Simulation summary

r2SCAN+rVV10 predicts that LiAgPbCl₆ (space group No. 163) has a formation energy of -1.1 eV per atom. r2SCAN+U predicts that Cr₂RhWO₈ (space group No. 65) has a conduction-band effective mass of 3.20 m_0.